DFT results

With revTPSS, we obtain for VMn2 [I4/mmm, No. 139] a volume of 11.0 Å³ per atom.
Calculations on MgTl2SeSTe2 [P1, No. 1] with RS-DDH yield a calculated smallest direct gap of 0.955 eV.
With PBEsol, we obtain for AgPbCl3 [Pm] a static dielectric constant of 13.4.
Calculations on ScBiSe2Cl2 [Cm, No. 8] with r2SCAN+D3(BJ) yield a mean electron effective mass of 0.76 electron masses.